Computed values

## Zn2Ni6La3 [Im-3m, cubic]
r2SCAN meta-GGA results
DOS at EF: 0.57 per eV per atom

## ZnCaBa2 [P4/mmm, tetragonal]
r2SCAN meta-GGA results
E_form: -0.09 eV per atom